DFT results

Formula	Case	Functional	Remark	IAO partial charge on C in the ground state [e]
N-incorporated SiO2 on 4H-SiC(11-20)	C atom (bonded to 1 C at 1.65 Å and 3 Si at 1.92 to 1.94 Å; bonded to the added C; 7.0 Å into the 4H-SiC from the other interface) at C on Si's site (charge 0; 6.8 Å into the 4H-SiC from the interface) in a stack	HSE06	one small model of the interface	-0.76